Computed values

| formula | space group | case | functional | remark | result |
|---|---|---|---|---|---|
| NaPSe3 (100) | No. 2 | 5.9 Å thick layer | DFT (r2SCAN) | - | ionization energy 5.72 eV |
| In2GaSe3 | No. 12 | neutral V_{Ga}, 36-atom simulation cell | r2SCAN+D3(BJ) | - | mean outward shift of the defect site's first shell of neighbours 0.044 Å; largest shift of a host atom 0.475 Å |
| CaNi2Cu4 (101) | No. 139 | 7.6 Å thick layer | DFT (r2SCAN) | - | density of states within about 0.2 eV of the Fermi level 0.576 states/eV per atom |
| MgZrPdCu (110) | No. 216 | 11.3 Å thick layer | DFT (r2SCAN) | - | mean distance to the nearest neighbour 2.703 Å; distance between the film's outermost nuclei 9.222 Å; shortest distance between two atoms 2.631 Å |
| TiPtSi | No. 62 | neutral C_{i}, 24-site supercell, all Δμ = 0 relative to the elemental phases | optB88-vdW | doubtful: it includes the strain energy of another functional's geometry | formation energy 2.15 eV |
| TiTaO4 | P2/c | (010) surface, 11.3 Å film | r2SCAN+D3(BJ)-ATM | - | ionization energy 4.24 eV |
| CdHfF6 (001) | No. 225 | 4.2 Å thick layer | rev-vdW-DF2 | - | electron affinity 5.25 eV |
| Sc3Au2Al2Zn2 | Cm | - | MACE-MPA-0 (machine-learned potential) | - | formation energy -0.59 eV/atom |
| Li2Tl | Cmcm | Cd substituting for Tl, 1 in 12 | hybrid DFT (HSE06) | - | density of states within about 0.4 eV of the Fermi level 0.260 states/eV per atom |
| Au8AgZn5 | I-4 | In substituting for Zn (site 1 of 2), 1 in 10 | DFT (r2SCAN) | - | lattice constant a 7.848 Å; lattice constant c 7.973 Å; mean distance from the doped site to its 8 nearest neighbours 2.793 Å; change in volume per atom 2.152 % |
| TiIn | - | thin film exposing the (001) face, thickness ≈ 10 Å, indexed as {10-10} in the underlying hexagonal cell | hybrid DFT (HSE06) | doubtful: the cells may be in different spin or electronic states, so their differences needn't come from the stated change | density of states within about 0.2 eV of the Fermi level 0.834 states/eV per atom |
| chromium gallium carbide MAX phase | No. 194 | Y_{Cr}, 1 out of 16 | DFT (r2SCAN) | doubtful | lattice constant a 2.941 Å; lattice constant c 12.76 Å; mean distance from the doped site to its 3 nearest neighbours 2.312 Å; change in volume per atom 9.782 % |